Simulation summary

DFT (PBEsol) gives a (10-10)-oriented NbCo2 surface (space group No. 194) (film 12.2 angstroms in thickness) an average DOS within approximately ±0.2 eV of the Fermi level of 1.499 states/eV per atom, a DOS spin polarization near EF of 1.17 % and a maximum local spin moment of 0.778 Bohr magnetons.
r2SCAN meta-GGA predicts that TaAg (space group Pm-3m) has a volume per atom of 17.6 Å³ per atom.
HISS gives the (110) surface of TiPd (space group P4/mmm) (3.9 Å film) a calculated band-gap energy of 0.00 eV.
DFT (PBEsol) predicts that a (001)-oriented Nb2Ni7 surface (space group No. 12) (film 17.6 angstroms in thickness) has a surface formation energy of 2.68 J/m^2.
r2SCAN+SOC predicts that a neutral F interstitial in SnTe (space group No. 164) (36-atom cell, Te-rich growth conditions) (remark: doubtful: it includes the strain energy of another functional's geometry) has an E_f of -3.05 eV.
PET-OMat-S (machine-learned potential) gives Rb2CuAuCl6 (space group No. 139) (remark: without LO-TO splitting) a highest phonon wavenumber at q = 0 (without LO–TO splitting) of 363 cm^-1.
DFT (PBEsol) gives a (110) slab of CoPtCuAl5 (approximately 8 Å thick, with In on the outermost Al sites) a calculated band-gap energy of 0.00 eV.
HSE06 hybrid DFT gives a neutral Ag monovacancy (site 1 of 2) in AgH2SO5 (space group No. 2) (periodic cell with 36 atoms) (remark: doubtful: the cells may be in different spin or electronic states, so their differences needn't come from the stated change) a calculated width of the largest electronic gap close to EF of 4.017 eV.
DFT (PBEsol) predicts that a neutral Rh monovacancy in Rh3Pt (space group No. 194) (24-atom cell, Pt-rich growth conditions) has an E_f of 1.32 eV.
optB88-vdW gives a (001) film of Zr4NbC4 (about 9 Å thick (on the ordered crystal's own axes)) a work function φ of 3.88 eV.
DFT (PBEsol) predicts that Pt substituting for Ir (next to 6 Ir, 2 Ru and 5 Si) in RuIr3Si2 (space group Pmc21) (1 in 12) has an average DOS within approximately ±0.4 eV of the Fermi level of 0.501 states/eV per atom.
r2SCAN+SOC predicts that Ga substituting for Sn in SnGe4 (space group I41/a) (1 in 6) has an average DOS within approximately ±0.4 eV of the Fermi level of 0.137 states/eV per atom.
HSE06+D3 gives InGa3Te10 (space group No. 8) a mixing energy relative to Ga2Te5 and In2Te5 in the Cmc21 structure of 3.778 meV atom⁻¹.
MACE-MPA-0 (machine-learned potential) gives V9Cu (space group No. 65) a volume per atom of 13.2 Å³ per atom.
MS-PBEl gives Ag incorporated on the Cu sublattice in Y2CuAl3 (space group No. 156) (1 in every 4 substituted) an average DOS within approximately ±0.4 eV of the Fermi level of 0.472 states/eV per atom.
r2SCAN meta-GGA gives neutral antisite Sr on the Ba sublattice in Ba4SrCa3 (space group No. 123) (vs. pure elements, 32 atoms/cell) an E_f of -0.01 eV.
SevenNet-l3i5 (machine-learned potential) predicts that Nb2Rh3Zn (space group P4/mmm) has a VRH shear modulus G of 46.21 GPa, a polycrystalline Young's modulus (Hill) of 127.8 GPa, an elastic constant C11 of 229.7 GPa, an elastic constant C12 of 133.2 GPa, an elastic constant C13 of 170.8 GPa and an elastic constant C33 of 253.5 GPa.
vdW-DF-C09 predicts that a (010)-oriented HgZnS2 surface (space group No. 26) (film 6.9 angstroms in thickness) has an ionization potential (IP) of 5.68 eV.
DFT-LDA gives a (100)-oriented LaNb2Al4 surface (space group No. 139) (film 14.0 angstroms in thickness) a work function φ of 4.36 eV.
HSEsol gives the (11-20) surface of Zr2AlC (space group R-3m) (6.6 Å film) a work function φ of 3.08 eV.
DFT (PBEsol) predicts that Mg substituting for Cd (next to 1 Se and 3 Te) in Cd2SeTe (space group P3m1) (1 in 16) has a substitution energy of -1.00 eV.
r2SCAN+rVV10 gives a neutral F interstitial in Y3ScO6 (space group No. 36) (periodic cell with 40 atoms) a total spin magnetic moment of the cell of 1 Bohr magnetons and a maximum local spin moment of 0.162 Bohr magnetons.
r2SCANh predicts that Cl incorporated on the F sublattice (next to 1 As) in CuAsF5 (space group No. 15) (1 in every 20 substituted) (remark: not the ground state; doubtful) has a calculated width of the largest electronic gap close to EF of 3.069 eV.
r2SCAN meta-GGA predicts that Co substituting for Hg in HgO (space group P3221) (1 in 12) has a total spin magnetic moment of the cell of 3 Bohr magnetons and a maximum local spin moment of 2.494 Bohr magnetons.